| Formula | Symmetry | Case | Functional | Remark | Result |
|---|---|---|---|---|---|
| Mg$_{4}$NiO$_{4}$(OH)$_{2}$ | P$\bar{3}$m1 | - | HSE06 | - | calculated 1L band gap 3.07 eV |
| CaGe | Cmcm | (001) facet, outermost layer half a plane of CaGe, subsurface CaGe | r²SCAN | - | surface energy per unit area 0.83 J/m^2 |
| 2H delafossite CuCrO$_{2}$ | - | - | r2SCAN+U | - | energy above the hull (EAH) 0.0 meV atom⁻¹; ρ 5.62 g/cm3 |
| Ti$_{3}$Se$_{4}$ | C2/m | dilute-limit Cu incorporation | r²SCAN | it replaces Ti; with a chemical potential of -1.29 eV for the replaced atom | heat of solution with respect to the pure elemental solute 0.51 eV |